[LAK on r2SCAN geometries] amorphous In-Ga-Zn oxide (In:Ga:Zn = 1:4:1), In atom (with a share of the trapped electrons; neighbours O at 2.10, 2.14, 2.25, 2.34 and 2.59 Å; nearest metal Ga at 2.91 Å; 1.86 Å from the defect) at an O vacancy with one H 2.6 Å away (charge -1; as H on metal; the missing O was bonded to 1 In and 2 Ga; the metals nearest to the vacant site are Ga at 1.4 Å, In at 1.9 Å, Ga at 2.1 Å, Zn at 3.1 Å and Ga at 3.4 Å) (remark: such values missed their lab check, which had only other elements; a learned potential made the glass; metals trap two of the electrons, and in HSE06 such forms are almost never as stable as charge +1): ¹¹⁵In C_Q = -191 MHz, quadrupolar asymmetry parameter ηQ = 0.49
[HSE06] V_O in a stack of (010) m-ZrO2 between (001) TiN electrodes, 2.0 Å from the electrode's outer plane at interface 1, at a site bonded to 1 Ti + 2 Zr, 9.2×10¹³ per cm² (remark: one site in one model; not checked against measurements): scavenging energy to move this site's O into the electrode (negative if favourable) (on an inner site of the electrode's N in its middle plane, which is pushed towards the interface or into it) = 7.53 eV